ordered Mg0.5Zn0.5O in P4/mmm, +2% uniaxial strain along [100]
functional: LDA (VWN)
computed band gap: 1.7 eV
observed: Mg0.5Zn0.5O (alloy): band gap 4.5 eV (film, metastable solid solution)

ordered Hf0.25Zr0.75O2 in P-4m2
functional: PBE
computed band gap: 4.1 eV

Ti6GaBSb in P-6
functional: r²SCAN
computed band gap: 0.0 eV

NiAs-type TiSb in P63/mmc
functional: SCAN
computed band gap: 0.0 eV

cubic double perovskite Ba2O6WZn
functional: MS2
computed band gap: 3.2 eV

AlCdClS2 in P2/m, at 4.5 GPa
functional: PBE
computed band gap: 1.5 eV

Co8Ge5Si3 in R3, at 6 GPa
functional: PBE
computed band gap: 0.0 eV

AsGePZn in R3m
functional: WC
computed band gap: 0.0 eV

S2Se2TiZr, free-standing 2D crystal
functional: GFN1-xTB (tight binding)
computed band gap: 0.2 eV

Li7TaO6 in R3
functional: HSE06
computed band gap: 6.1 eV

AlIn4N8Y3 in C222
functional: PBEsol
computed band gap: 0.9 eV

ordered Hf0.75Zr0.25Se2 in Amm2
functional: HSE06@PBE
computed band gap: 0.9 eV